Simulation summary

At the GGA-PBE level, the ordered Hg0.2Zn0.8Se0.8Te0.2 (100) surface (Imm2, #44) (6.3 Å film) shows an electron affinity of 4.14 eV.
At the WC level, the (001) surface of TiIrSi2 (P21/m) (12.0 Å film) shows a work function of 4.92 eV.